Computed values

Formula & Space group & Case & Method & Remark & Result \\
\hline
GaN (space group P6_3mc) doped with 9.2×10²⁰ cm⁻³ of Se replacing 2.08% of the N atoms & - & regularly spaced neutral dopants, constrained to the pristine r2SCAN cell, no SO coupling & HSE06 on r2SCAN geometries & not checked against measurements & penetration of the Fermi level into the rigid conduction band of the undoped host filled with as many electrons 1.159 eV; D(E$_F$) for rigid bands of the pure host at matched electron density 1.6e+21 per eV per cm³ \\
a-Ga-Zn-O (cation ratio Ga:Zn = 2:1) & - & O atom (bonded to 2 Ga and 1 Zn; 3.72 Å from the defect) at an O vacancy holding two H (charge 0; as two H on metals; the missing O was bonded to 3 Ga; nearest metals Ga at 1.9 Å, Ga at 2.0 Å, Ga at 2.4 Å, Ga at 3.3 Å and Ga at 3.4 Å) & DFT (r2SCAN) & such values missed their lab check; a learned potential made the glass & electric quadrupole coupling constant C_Q of the O-17 nucleus 6.41 MHz; asymmetry η$_Q$ of the quadrupole coupling tensor 0.16 \\
H interstitial in an amorphous Ga-Zn mixed oxide (Ga:Zn = 5:1 by moles of metal) & - & 174-atom cell, configuration 8 & HSE06 (relaxed in HSE06) + transition-state theory with r2SCAN prefactors & a learned potential made the glass; the activation energy is too high, to judge by measurements & activation energy E$_a$ for diffusion of the defect with charge +1 between 100 and 400 °C 1.33 eV; log10 of the Arrhenius prefactor of the diffusivity in cm²/s for charge +1 between 100 and 400 °C -0.7 \\
NH$_2$/NH-terminated amorphous Si$_3$N$_4$ (4.3 NH$_2$/nm², 4.3 NH/nm²) & - & (cyclopentadienyl)tris(dimethylamido)hafnium adsorbed on a full inhibitor layer of 2,2,6,6-tetramethyl-3,5-heptanedione (enol) (bound by Hthd + NH2* → C11H19O2* + NH3; 1.7 per nm²), less one molecule per cell,, 1.16 nm² supercell & ωB97M-V//r2SCAN+rVV10 & not checked against measurements; one patch of a glass that a learned potential made; the reference layer relaxed to a lower form; the slab has a lower form & E$_{ads}$ of the molecule (negative = bound) -1.07 eV \\
loss of SiH$_3$O from SnCl$_3$(OSiH$_3$) to give SnCl$_3$ in the gas phase & - & - & PBE0-D3(BJ)//ωB97X-D3(BJ) & not checked against measurements & bond dissociation energy D_0 3.59 eV \\
sapphire (aluminium oxide) & - & silicon-carbon pair (Si$_{\mathrm{Al}}$–C$_{\mathrm{O}}$), charge -1, atom: Al with 1 C at 1.86 Å and 5 O at 1.89 to 2.06 Å, 1.9 Å from the defect & PBEsol ΔSCF on r2SCAN geometries & such values missed their lab check, which had only other elements & Al 2p core-level binding energy shift from the defect-free crystal -1.66 eV \\
perovskite SrTiO3 with 1 Zr for Ti in 4 formula units & - & (110) film at +2% biaxial strain, space group P1, pseudocubic axes a ≤ b & r2SCAN+rVV10 & this method missed its lab check; for one orientation of the dopants; the cell is polar, so this may be a frozen ferroelectric's response; r2SCAN+rVV10 missed a lab check of how strain shifts anatase's soft mode; omits the quantum motion that keeps real SrTiO3 non-polar & soft-mode wavenumber along a 45 cm⁻¹; wavenumber of the soft transverse optical phonon polarised along b 160 cm⁻¹; c-axis soft-mode frequency 271 cm⁻¹; soft-mode fraction of the ionic dielectric constant along a 0.22; relative weight of the soft mode in the phonon part of the permittivity (E ∥ b) 0.12; soft-mode fraction of the ionic dielectric constant along c 0.26 \\
free-standing Hf$_{0.5}$Zr$_{0.5}$O$_2$ slab (parent phase: polar orthorhombic Pca21, orientation: (001), cation layers: 6) & - & polar axis along c, alternating Hf/Zr layers, 3 F⁻ added to the positive face and 3 F substituted for O on the negative face per 1×2 cell (53 Å²) & r2SCAN+rVV10 & not checked against measurements; it may have no barrier to the lower form; only metastable; the k-mesh can miss a band edge & ionization potential of the positively poled surface 7.43 eV; ionization energy (IE) at the face with negative polarization charge 7.58 eV; EA of the positively polarized surface 3.13 eV; electron affinity χ of the negatively poled surface 3.28 eV; calculated E$_g$ (counting any surface states) 4.30 eV \\
gas-phase reaction SiI(CH3)3 → Si(CH2)(CH3)2 + HI & - & - & ωB97M-V & this method missed its lab check on main-group barriers; the saddle lies below the separated products & activation enthalpy at 298 K (one step) 293.1 kJ/mol; one-step entropy of activation (298 K, 1 bar) 19 J/(mol K) \\
aluminum-doped HfO$_2$ in the polar Pca2_1 phase, Al on 12.5% of cation sites with compensating V_O on 3.12% of O sites & - & fully relaxed Hf$_{28}$Al$_4$O$_{62}$ supercell, one special quasi-random structure & hybrid DFT (HSE06) & not checked against measurements; a more distorted form of the stress-free polar phase is lower; uncertain, as one strain is very soft & VRH bulk modulus 155 GPa; shear modulus (Voigt–Reuss–Hill average) 73 GPa \\
interstitial C near the interface of SiO$_2$ on the polar faces of 4H-SiC & - & 0.5 Å into 4H-SiC from interface 1 (Si-face (0001), SiO$_2$/4H-SiC), 2 C + 1 Si bonds at q = +2, 1 C + 3 Si bonds at q = -2 & hybrid DFT (HSE06) & one site in one model & net spin polarization N↑ − N↓ in charge state +1 1 μ_B; d(C–C), shortest bond of the C atom, q = +1 1.526 angstrom; IAO charge of the C atom, charge state +1 -0.34 e; largest atomic Hirshfeld spin population, on C, charge state +1 0.52 μ_B \\
amorphous In-Ga-Zn oxide (In:Ga:Zn = 1:2:1) & - & O atom (bonded to 2 Ga and 1 Zn at 1.80 to 2.02 Å), defect-free, quenched sample 3 & HSE06 on r2SCAN geometries & such values missed their lab check; a learned potential made the glass & electric quadrupole coupling constant C_Q of the O-17 nucleus 5.12 MHz \\
the gas-phase reaction HCl + Si(OH)(OSiH3)3 → H2O + SiCl(OSiH3)3 & - & second reactant: a molecular model of a lone silanol; surface modeled: silica & CCSD(T)//ωB97X-D3(BJ) & not checked against measurements & activation enthalpy ΔH‡ at 298 K for the singlet pathway from isolated reactants 89.6 kJ/mol \\
amorphous Si$_{28}$B$_6$P$_4$O$_{75}$ (BPSG, 3 B : 2 P : 14 Si) & - & reaction B-O + NH3 → B-NH2 + H-O of one molecule with one B-O bond, one typical site, d(B–O) = 1.35 Å, ∠B–O–Si = 149°, attacked B coordination 3 O, leaving O coordination 1 B + 1 Si & PBE0-D3(BJ) on r2SCAN+rVV10 geometries & not checked against measurements; the glass is a bond-switching model; other bonds change too & pre-reactive complex energy relative to the separated reactants (free molecule and empty glass) -0.76 eV \\
amorphous Si$_{44}$N$_{62}$H$_{26}$ (a model of SiN:H at 20 at.% H concentration) & - & one Xe atom, lowest-energy site in one cell, centered 2.13 Å from the nearest atom of the pristine glass, shortest contact Xe–H 2.40 Å & PBE0-D3(BJ) on r2SCAN+rVV10 geometries & not checked against measurements; the glass is a bond-switching model & solution energy E$_{sol}$ (gas-phase reference, negative = bound) 1.03 eV \\
elementary step CHNH$_2$* + * → NH$_2$* + CH* on Ru(0001) & - & - & rev-vdW-DF2 & this method missed its lab check & reaction barrier measured from the adsorbed reactant 0.88 eV \\
reaction in water of the HF$_2$⁻ anion with the silicon nitride model compound Si(NH$_2$)$_2$F-NHSiH$_3$ to break the Si–N bond & - & plus 6 explicit H2O, etchant conc. 1 M, proceeding associatively & LC-ωPBE-D3(BJ)/SMD//B3LYP-D4 & this method missed its lab check; in ωB97M-V/SMD it lies below a neighboring minimum, so is no barrier from that side & ΔG(TS2, 2 H transfers) vs. separated reactants at 25 °C 4.5 kJ/mol \\
SiN adsorbate on Al$_3$Ta(110), Al-terminated & - & - & rev-vdW-DF2 & - & d$_{min}$(N–Al), adsorbate N to surface Al 1.89 angstrom; d$_{min}$(N–Ta), adsorbate N to surface Ta 2.33 angstrom; d$_{min}$(Si–Al), adsorbate Si to surface Al 2.55 angstrom; d$_{min}$(Si–Ta), adsorbate Si to surface Ta 2.84 angstrom; r(N–Si) within the adsorbate 1.80 angstrom \\
an isolated pair of neutral In and La atoms & - & lowest electronic state found, relative to the separate atoms & scalar-relativistic CCSD(T) & not checked against measurements & potential energy of interaction with the atoms 1.6 Å apart 30.60 eV; potential energy of interaction with the atoms 1.8 Å apart 14.56 eV; potential energy of interaction with the atoms 2 Å apart 6.462 eV; potential energy of interaction with the atoms 2.2 Å apart 2.414 eV; potential energy of interaction with the atoms 2.4 Å apart 0.482 eV; potential energy of interaction with the atoms 2.6 Å apart -0.528 eV \\
amorphous In-Ga-Zn-O (In:Ga:Zn = 3:1:2) & - & In atom (bonded to 4 O and 1 H; to 5 O without the defect; 2.17 Å from the defect) at an O vacancy holding two H (charge +2; as one H on metal and a hydroxyl; the missing O was bonded to 2 In and 1 Ga; nearest metals Ga at 1.8 Å, In at 2.2 Å, In at 2.4 Å, Ga at 3.4 Å and Zn at 3.5 Å) & LAK on r2SCAN geometries & such values missed their lab check, which had only other elements; a learned potential made the glass & ¹¹⁵In nuclear quadrupole coupling constant (C_Q) 132 MHz \\
antipolar orthorhombic (Pbca) HfO2 with Al on 6.25% of the cation sites and compensating vacancies on 1.56% of the O sites & - & stress-free, one quasi-random Hf30Al2O63 cell & DFT-PBEsol & not checked against measurements & ΔE relative to the polar Pca2_1 phase -0.9 meV per formula unit \\
amorphous form of Ga$_2$O$_3$ & - & Ga atom (neighbours O at 1.85, 1.87 and 1.89 Å; nearest metal Ga at 2.86 Å; 1.81 Å from the defect) with the most spin in its sphere at an O vacancy holding one H (charge 0; as H on metal; the missing O was bonded to 3 Ga; nearest metals Ga at 1.7 Å, Ga at 1.8 Å, Ga at 2.1 Å, Ga at 3.4 Å and Ga at 3.4 Å) & LAK on r2SCAN geometries & not checked against measurements; a learned potential made the glass; the isotropic part lacks core polarization; this form is never the stable one in HSE06 & A$_{iso}$(⁶⁹Ga) 2622 MHz; principal hyperfine parameter A$_{ii}$(⁶⁹Ga), smallest by absolute value 2543 MHz; ⁶⁹Ga hyperfine principal value (intermediate in magnitude) 2547 MHz; ⁶⁹Ga hyperfine principal value (largest in magnitude) 2777 MHz \\
4H-carborundum & P6$_3$mc & hydrogen-beryllium pair (H$_{\mathrm{i}}$–Be$_{\mathrm{Si}}$), 4H polytype, charge -1, nearly C3v symmetry & HSE06 at r2SCAN's lattice & - & H–C bond length at the defect 1.075 angstrom; Be–H bond length at the defect 1.567 angstrom \\
HI* → H* + I* on Al/Ir-terminated IrAl(110) & - & - & optB88-vdW//rev-vdW-DF2 & not checked against measurements & reaction energy at infinite separation of the adsorbed species -1.75 eV \\